Crystal & Space group & Method & Mean plasma frequency [eV] \\
\hline
SrCu2Al9 & I41/amd & r2SCAN, from the Fermi surface & 4.41 \\
Co2TiGa & Fm-3m & r2SCAN, from the Fermi surface & 3.79 \\
CoZrGe & Pnma & r2SCAN, from the Fermi surface & 2.32 \\
Ga$_4$Co$_5$Mn & P4/mmm & r2SCAN, from the Fermi surface & 3.91 \\
Ir$_3$Mo & Pm$\bar{3}$m & r2SCAN, from the Fermi surface & 6.54 \\